DFT results

Q: What does r2SCAN give for Al2MoNb [P4/mmm] (at the lattice parameters of TiNbAl2)?
A: The ρ × λ parallel to the c axis is 9.937 10⁻¹⁶ Ω m².

Q: What does r2SCAN give for ordered Ga0.25Al0.75As0.75Sb0.25 [Cm] (remark: without LO-TO splitting)?
A: The maximum zone-center phonon frequency (no LO-TO splitting) is 361 cm^-1.

Task: estimate the MACE-MPA-0 (machine-learned potential) result for ordered K0.5Li0.5AlSi [P4mm].
Answer: min. optical phonon freq. at Γ (imag. as negative) 84.39 cm^-1

Q: What does r2SCAN give for LaNiCuGa [R3m]?
A: The volume is 18.9 Å³/atom.